First-principles data

wurtzite AlN alloyed with Lu at 8.33% of the cation sites ((0001) film at -1% biaxial strain, one quasi-random Al44Lu4N48 cell) was studied in r²SCAN+rVV10 (remark: this method missed its lab check), where its k_t^2 equals 6.8 %.

Within GGA-PBEsol, wurtzite-structure GaN containing 12.5 at.% magnesium and 4.17 at.% molybdenum relative to total cations (stress-free, one quasi-random Ga40Mg6Mo2N48 cell) (remark: not checked against measurements) is found to have a k_t^2 of 2.5 %.

wurtzite GaN alloyed with Lu at 33.3% of the cation sites ((0001) film at 0% biaxial strain, one quasi-random Ga32Lu16N48 cell) was studied in DFT-LDA (remark: not checked against measurements), where its k_t^2 equals 10.9 %.

Within DFT-LDA, B4-type AlN with 8.33% of its cation sites occupied by In, columnar dopant ordering along the c axis (stress-free, Al44In4N48 cell) (remark: the same calculation in r2SCAN+rVV10 missed its lab check) is found to have a k_t^2 of 7.0 %.

wurtzite Al0.67Sc0.33N alloyed with La at 16.7% of the cation sites ((0001) film at +3% biaxial strain, one quasi-random Al24Sc16La8N48 cell) was studied in GGA-PBEsol (remark: the same calculation in r2SCAN+rVV10 missed its lab check), where its k_t^2 equals 24.3 %.

Within r²SCAN, wurtzite-structure GaN containing 12.5 at.% beryllium and 12.5 at.% tin relative to total cations (stress-free, one quasi-random Ga36Be6Sn6N48 cell) (remark: not checked against measurements) is found to have a k_t^2 of 1.7 %.

wurtzite Ga0.75Sc0.25N alloyed with Gd at 16.7% of the cation sites (stress-free, one quasi-random Ga28Sc12Gd8N48 cell) was studied in r²SCAN (remark: not checked against measurements), where its k_t^2 equals 13.0 %.

Within GGA-PBEsol, wurtzite AlN alloyed with Lu at 33.3% of the cation sites ((0001) film at -1% biaxial strain, one quasi-random Al32Lu16N48 cell) (remark: the same calculation in r2SCAN+rVV10 missed its lab check) is found to have a k_t^2 of 13.2 %.

Within r²SCAN, wurtzite GaN alloyed with Y at 33.3% of the cation sites ((0001) film at +3% biaxial strain, one quasi-random Ga32Y16N48 cell) (remark: not checked against measurements) is found to have a k_t^2 of 13.8 %.

wurtzite-structure ZnO containing 25 at.% lithium and 25 at.% gallium relative to total cations (stress-free, one quasi-random Zn24Li12Ga12O48 cell) was studied in r²SCAN (remark: not checked against measurements), where its k_t^2 equals 9.4 %.

Within r²SCAN, wurtzite Al0.83Sc0.17N with Y on 16.7% of the cation sites (stress-free, one quasi-random Al32Sc8Y8N48 cell) (remark: the same calculation in r2SCAN+rVV10 missed its lab check) is found to have a k_t^2 of 15.4 %.

wurtzite AlN alloyed with Sc at 25% of the cation sites ((0001) film at +3% biaxial strain, one quasi-random Al36Sc12N48 cell) was studied in r²SCAN+rVV10 (remark: this method missed its lab check), where its k_t^2 equals 31.8 %.

Within r²SCAN, wurtzite GaN (stress-free) (remark: not checked against measurements) is found to have a k_t^2 of 1.4 %.

wurtzite Al0.67Sc0.33N alloyed with Ga at 50% of the cation sites (stress-free, one quasi-random Ga24Sc16Al8N48 cell) was studied in HSE (remark: the same calculation in r2SCAN+rVV10 missed its lab check), where its k_t^2 equals 11.1 %.

wurtzite Al0.67Sc0.33N with Ti on 2.08% of the cation sites and C on 2.08% of the anion sites (stress-free, one quasi-random Al31Sc16TiCN47 cell) was studied in r²SCAN (remark: the same calculation in r2SCAN+rVV10 missed its lab check), where its k_t^2 equals 20.4 %.

Within DFT-LDA, wurtzite-structure AlN containing 33.3 at.% calcium and 16.7 at.% tantalum relative to total cations (stress-free, one quasi-random Al24Ca16Ta8N48 cell) (remark: the same calculation in r2SCAN+rVV10 missed its lab check; functionals disagree widely) is found to have a k_t^2 of 39.0 %.

wurtzite Al0.75Sc0.25N alloyed with Ga at 8.33% of the cation sites (stress-free, one quasi-random Al32Sc12Ga4N48 cell) was studied in GGA-PBEsol (remark: the same calculation in r2SCAN+rVV10 missed its lab check), where its k_t^2 equals 15.7 %.

Within GGA-PBEsol, wurtzite AlN with Mg on 12.5% of the cation sites and Hf on 12.5% of the cation sites, with the dopants filling whole columns along c (stress-free, Al36Mg6Hf6N48 cell) (remark: the same calculation in r2SCAN+rVV10 missed its lab check) is found to have a k_t^2 of 13.5 %.

wurtzite AlN alloyed with B at 4.17% of the cation sites ((0001) film at -1% biaxial strain, one quasi-random Al46B2N48 cell) was studied in DFT-LDA (remark: the same calculation in r2SCAN+rVV10 missed its lab check), where its k_t^2 equals 5.6 %.

Within GGA-PBEsol, wurtzite-structure AlN containing 16.7 at.% calcium and 16.7 at.% silicon relative to total cations ((0001) film at +2% biaxial strain, one quasi-random Al32Ca8Si8N48 cell) (remark: the same calculation in r2SCAN+rVV10 missed its lab check) is found to have a k_t^2 of 9.6 %.

AlN in the B4 (wurtzite) structure ((0001) film at -1% biaxial strain) was studied in r²SCAN+rVV10 (remark: this method missed its lab check), where its k_t^2 equals 5.2 %.

wurtzite Al0.75Sc0.25N alloyed with B at 8.33% of the cation sites ((0001) film at -1% biaxial strain, one quasi-random Al32Sc12B4N48 cell) was studied in r²SCAN+rVV10 (remark: this method missed its lab check), where its k_t^2 equals 12.2 %.

wurtzite-structure Al0.75Sc0.25N containing 4.17 at.% calcium and 4.17 at.% hafnium relative to total cations (stress-free, one quasi-random Al32Sc12Hf2Ca2N48 cell) was studied in GGA-PBEsol (remark: the same calculation in r2SCAN+rVV10 missed its lab check), where its k_t^2 equals 19.5 %.

Within r²SCAN+rVV10, wurtzite Al0.83Sc0.17N alloyed with La at 4.17% of the cation sites (stress-free, one quasi-random Al38Sc8La2N48 cell) (remark: this method missed its lab check) is found to have a k_t^2 of 10.0 %.

w-ZnO with 8.33% La and 4.17% compensating vacancies on the cation sublattice (stress-free, one quasi-random Zn42La4O48 cell) was studied in r²SCAN+rVV10 (remark: not checked against measurements), where its k_t^2 equals 8.7 %.

wurtzite-structure AlN containing 8.33 at.% zinc and 8.33 at.% zirconium relative to total cations ((0001) film at +2% biaxial strain, one quasi-random Al40Zn4Zr4N48 cell) was studied in r²SCAN (remark: the same calculation in r2SCAN+rVV10 missed its lab check), where its k_t^2 equals 13.6 %.

Within GGA-PBEsol, wurtzite ZnO with S on 4.17% of the anion sites (stress-free, Zn48O46S2 cell) (remark: not checked against measurements) is found to have a k_t^2 of 6.7 %.

Within HSE, w-ZnO with 4.17% Si and 4.17% compensating vacancies on the cation sublattice (stress-free, one quasi-random Zn44Si2O48 cell) (remark: not checked against measurements) is found to have a k_t^2 of 6.4 %.

Within r²SCAN+rVV10, wurtzite-structure AlN containing 16.7 at.% magnesium and 16.7 at.% hafnium relative to total cations (stress-free, one quasi-random Al32Mg8Hf8N48 cell) (remark: this method missed its lab check) is found to have a k_t^2 of 18.6 %.

Within r²SCAN, wurtzite Al0.67Sc0.33N alloyed with Gd at 16.7% of the cation sites (stress-free, one quasi-random Al24Sc16Gd8N48 cell) (remark: the same calculation in r2SCAN+rVV10 missed its lab check) is found to have a k_t^2 of 21.6 %.

Within HSE, w-Al0.67Sc0.33N with 18.8% Hf and 6.25% compensating vacancies on the cation sublattice (stress-free, one quasi-random Al20Sc16Hf9N48 cell) (remark: the same calculation in r2SCAN+rVV10 missed its lab check) is found to have a k_t^2 of 45.1 %.

wurtzite GaN with Sr on 12.5% of the cation sites and Ti on 12.5% of the cation sites (stress-free, one quasi-random Ga36Sr6Ti6N48 cell) was studied in DFT-LDA (remark: not checked against measurements), where its k_t^2 equals 2.5 %.